We ran r2SCAN+rVV10 shifted to the HSE06 gap on C₃₂H₃₂N₂O₃ (C2, no. 5) and found that its refractive index at long wavelengths is 1.80, its electronic permittivity is 3.25, its refractive index at 589 nm is 1.86, its birefringence at long wavelengths is 0.085, its birefringence at 589 nm is 0.100 and its Abbe number is 20.